Calculated properties

| formula | method | remark | inter-site standard deviation of the occupied defect-state Kohn-Sham eigenvalue, charge 0 [eV] |
|---|---|---|---|
| O-site vacancy in 9:1 In:Sn amorphous oxide (cation atomic ratio) | DFT-HSE06 | a learned potential made the glass; probably too shallow; leaves out levels buried in the valence band; some of its traps are shallow in r2SCAN, and may ionise in a larger cell | 0.34 |
| O vacancy in amorphous In2O3 (in cells of 150 atoms) | HSE06 (relaxed in HSE06) | a learned potential made the glass; probably too shallow; leaves out levels buried in the valence band; some of its traps are shallow in r2SCAN, and may ionise in a larger cell | 0.28 |